Within SevenNet-l3i5+D3(BJ) (machine-learned potential), GaIn5Sb6 in Cm, monoclinic is found to have a transverse speed of sound in a polycrystal of 1.482 km/s and an elastic Debye temperature of 153.4 K.